1. LuPdGa (Pnma), r2SCAN structure, axes b < a < c: r²SCAN+SOC + Boltzmann transport with a constant relaxation time (remark: the same calculation in r2SCAN missed its lab check on Hall coefficients for a constant mean free path; a component's sign depends on the scattering that is assumed; may not be converged; so anisotropic that a polycrystal's value can lie far from the mean) ordinary weak-field Hall coefficient at 295 K (negative if electron-like) (field along a) 2.24 ×10⁻¹⁰ m³/C, ordinary weak-field Hall coefficient at 295 K (negative if electron-like) (field along b) 0.266 ×10⁻¹⁰ m³/C, ordinary weak-field Hall coefficient at 295 K (negative if electron-like) (field along c) -0.294 ×10⁻¹⁰ m³/C, ordinary weak-field Hall coefficient at 295 K (negative if electron-like) (averaged over directions) 0.736 ×10⁻¹⁰ m³/C
2. removal of one bromine atom from an isolated IrBr₂ molecule to leave IrBr: B2GP-PLYP-D3(BJ)//ωB97X-D3(BJ) (remark: not checked against measurements; includes a large, rough spin-orbit shift) bond dissociation energy at 0 K 3.39 eV
3. ZnO, zinc-site platinum, charge +1, spin 1/2, about Cs symmetry, nucleus: Zn with 4 O at 1.96 to 2.01 Å, 3.05 Å from the atom with the most spin, mean of 2 alike: DD-PBE0 on HSE06 geometries (remark: the isotropic part lacks core polarization) isotropic ⁶⁷Zn hyperfine coupling a -7.27 MHz, axial ⁶⁷Zn hyperfine coupling b (A∥ = a + 2b) -0.70 MHz
4. 180° polarization domain wall on the (010) plane of orthorhombic Hf₀.₃₇₅Zr₀.₆₂₅O₂ (space group No. 29, Pca2_1), with the tetragonal pattern reversed and the polar layers in register, which is locally Pbca, one random arrangement of 168 sites: r²SCAN+rVV10 (remark: not checked against measurements) wall energy -30 mJ/m², mean barrier for the wall to move one step, held flat (with oxygen staying in its cation tetrahedron) 581 mJ/m²
5. SiO2 on Si(001) (model 2), Si dangling bond (backed by three Si, a centre of the Pb family) (charge 0; spin moment 1 μB; 1.1 Å into the Si from the interface; nearest its centre are Si at 0.0 Å, Si at 2.3 Å and Si at 2.4 Å) in a stack: PBEsol on HSE06 geometries (remark: atoms' shifts narrowly missed their lab check; one small model of the interface) initial-state Si 2p binding-energy shift caused by the defect (one atom 0.0 Å from the defect's centre) 0.22 eV, initial-state Si 2p binding-energy shift caused by the defect (one atom 2.3 Å from the defect's centre) 0.06 eV, initial-state Si 2p binding-energy shift caused by the defect (mean over 2 atoms 2.4 Å from the defect's centre) 0.03 eV, initial-state O 1s binding-energy shift caused by the defect (one atom 3.3 Å from the defect's centre) 0.01 eV, initial-state O 1s binding-energy shift caused by the defect (one atom 3.4 Å from the defect's centre) 0.00 eV, initial-state O 1s binding-energy shift caused by the defect (one atom 3.5 Å from the defect's centre) -0.01 eV
6. substrate-free HfO₂ film 8 cation layers thick, cut parallel to the (011) plane of the monoclinic P21/c crystal, with 1 × (O added as a peroxide) on each face per 37 Å² cell: HSE06 on r²SCAN+rVV10 geometries (remark: not checked against measurements; the k-mesh can miss a band edge) electron affinity (from the bulk band edge, mean of both faces) 2.77 eV
7. AlN, aluminum-site magnesium neighboring a nitrogen vacancy, charge 0, atom: Mg with 3 N at 2.01 to 2.03 Å, part of the defect: r²SCAN ΔSCF (remark: such values missed their lab check, which had only other elements; the frozen core may make Mg's shifts 10 to 20% too large) core-level Mg 2p binding-energy shift (relative to Mg on Al's site at charge -1) 1.00 eV, initial-state part of the Mg 2p shift (relative to Mg on Al's site at charge -1) 1.20 eV, final-state (screening) part of the Mg 2p shift (relative to Mg on Al's site at charge -1) -0.20 eV
8. amorphous Al2O3 with 7.2 OH per nm², C atom (bonded to 4 C) of intact adsorbed tBuCOOH, coverage 0.90 per nm²: PBEsol ΔSCF on r²SCAN+rVV10 geometries (remark: one small patch, and a learned potential made the glass; the surface is metastable, as it has a lower form) core-level C 1s binding energy (from the vacuum level of the adsorbate-free surface, calibrated to one measured line) 291.33 eV
9. Ga dangling bond (backed by three N) with added O near the interface of SiO2 on the polar faces of GaN, 0.6 Å into the GaN from interface 1, the Ga face, (0001), of GaN against SiO2: HSE06 (remark: one site in one model; a metastable level; a lower structure may be missing; the passivant also bonds to other atoms; this method missed its lab check) transition level above valence band of GaN (0/-1) 0.96 eV
10. α-cristobalite SiO₂(101) slab with single (Q3) silanols at a coverage of 4.9 nm⁻², C atom (bonded to H, 2 C and Y; one of 15 alike) of intact adsorbed YCp3, coverage 0.61 per nm²: r²SCAN on r²SCAN+rVV10 geometries Bader charge of C (ground state) -0.19 e, Bader charge of C (with the core hole, counting its charge) -1.28 e, adsorbate's gain of Bader electrons with the core hole (which overstates the charge transfer) 0.07, range of the initial-state C 1s shifts over the like atoms (highest less lowest) 0.24 eV
11. reaction Cu(Cp)* → Cu* + (Cp)* on Al-terminated θ-CuAl2(001): optB88-vdW//rev-vdW-DF2 (remark: the same calculation in rev-vdW-DF2 missed its lab check; the saddle has no imaginary mode on a rigid slab; the surface itself rearranges) activation barrier from the adsorbed reactant 0.37 eV
12. adsorbed H on the (2×1)-reconstructed Si(100) surface with each dimer atom capped by one Cl, coverage 0.85 per nm²: rev-vdW-DF2//r²SCAN+rVV10 (remark: not checked against measurements; a bond of the surface opens) adsorption energy (negative if bound) -1.34 eV, adsorption energy (against half a free H2 molecule) 1.09 eV